O vacancy with added F near the GeO2/Ge(001) interface, 0.4 Å into the amorphous GeO2 from interface 1 by TASK (remark: one site in one model; a metastable level in HSE06; the same calculation in HSE06 missed its lab check) -> transition level above valence band of Ge (+1/0) 0.66 eV, transition level above valence band of Ge (0/-1) 0.44 eV